DFT results

With r2SCANh, we obtain for HgWO4 (mercury(II) tungstate) (I41/a, no. 88) a magnetic moment of 0.0 μB/atom.
With r2SCAN+rVV10, we obtain for Rb2K2PtH4 (I4/mmm) a magnetic moment of 0.0 μB/atom.
Calculations on TlAgHg3S4 (C2) with r2SCAN+rVV10 yield a magnetic moment of 0.0 μB/atom.
Calculations on Sc5Rh2In4 (Pbam, no. 55) with r2SCAN yield a magnetic moment of 0.0 μB/atom.
With r2SCAN, we obtain for Ti3AlC4 (Immm, no. 71) a magnetic moment of 0.0 μB/atom.
Calculations on K2GeF6 (Fm-3m) with r2SCAN yield a magnetic moment of 0.0 μB/atom.
Calculations on Gd2CuO2N (Immm) with r2SCAN+rVV10 yield a magnetic moment of 0.0 μB/atom.
Calculations on NiIrF6 (R-3) with r2SCAN+U yield a magnetic moment of 0.4 μB/atom.
With PBEsol, we obtain for LaB2O4Cl (P-1, no. 2) a magnetic moment of 0.0 μB/atom.
With PBE, we obtain for cubic niobium stannide a magnetic moment of 0.0 μB/atom.
Calculations on KZn4SbAs2 (R-3m, no. 166) with PBE yield a magnetic moment of 0.0 μB/atom.
With PBE, we obtain for Eu2VI4Br2 (C2/m, no. 12) a magnetic moment of 1.9 μB/atom.
With PBE, we obtain for Ti2Ni2InSb (P-4m2, no. 115) a magnetic moment of 0.0 μB/atom.
Calculations on LiMn2TaO6 (R3, no. 146) with r2SCAN yield a magnetic moment of 0.2 μB/atom.
Calculations on LiGe2VO6 (C2/c, no. 15) with r2SCAN+U yield a magnetic moment of 0.0 μB/atom.
With PBE, we obtain for TbRhIn5 (P4/mmm, no. 123) (remark: 4f moments left out) a magnetic moment of 0.0 μB/atom.